Calculated properties

Measurements on V2C (phase not stated) find a formation enthalpy of -146 kJ/mol, or -0.504 eV/atom (298 K). r²SCAN gives V<sub>2</sub>C (P-3m1, no. 164) a formation energy of -0.56 eV/atom.

r²SCAN predicts that Ti2Ru5B4 (Pbam) (no spin) has a formation energy of -0.60 eV/atom.

r²SCAN+U predicts that YCoMnO<sub>5</sub> (C2/c, no. 15) has a formation energy of -2.37 eV/atom.

r²SCAN+U+rVV10 predicts that MnGeTeO<sub>6</sub> (P321, no. 150) has a formation energy of -1.65 eV/atom.

r²SCAN predicts that AuGeN (P2<sub>1</sub>/m, no. 11) has a formation energy of -0.03 eV/atom.

r²SCAN+U predicts that SrY<sub>2</sub>NiO<sub>5</sub> (Pnma, no. 62) has a formation energy of -3.12 eV/atom.

r²SCAN gives BaNi3Se4 (P21/m) a formation energy of -0.78 eV/atom.

r²SCAN+rVV10 predicts that Bi<sub>2</sub>Sb<sub>2</sub>PoTe<sub>2</sub> (R-3m, no. 166) has a formation energy of -0.14 eV/atom.

r²SCAN+rVV10 gives Cu7Te2 (P-3m1) (no spin) a formation energy of -0.03 eV/atom.

r²SCAN+rVV10 predicts that MgHfS2 (P63/mmc) has a formation energy of -1.62 eV/atom.

r²SCAN+U gives LuNiO2 (P63/mcm) a formation energy of -2.46 eV/atom.

r²SCAN+rVV10 gives MgZn<sub>2</sub>Be<sub>2</sub>Te<sub>5</sub> (P1, no. 1) a formation energy of -0.58 eV/atom.

r²SCAN gives MnCuAl<sub>2</sub> (P4/mmm, no. 123) a formation energy of -0.28 eV/atom.

r²SCAN gives PbPtO3 (#227) a formation energy of -0.83 eV/atom.

r²SCAN predicts that SrZnGa<sub>2</sub>S<sub>5</sub> (P2<sub>1</sub>2<sub>1</sub>2<sub>1</sub>, no. 19) has a formation energy of -1.23 eV/atom.

r²SCAN gives VO<sub>2</sub>F (P1, no. 1) a formation energy of -2.62 eV/atom.